Simulation summary

| Compound | Case | Theory | Remark | Smallest-magnitude principal value of the ²⁷Al hyperfine tensor [MHz] | Intermediate-magnitude principal component of A(²⁷Al) [MHz] | Aluminum-27 A-tensor principal value with the largest magnitude [MHz] |
|---|---|---|---|---|---|---|
| wurtzite AlN | (V_{N} + Sc_{Al}) complex, charge -2, spin 1/2, about C1 symmetry, nucleus: Al with 3 N at 1.95 to 1.98 Å, 2.77 Å from the atom with the most spin | HSE06 | the isotropic part lacks core polarization | 311 | 315 | 368 |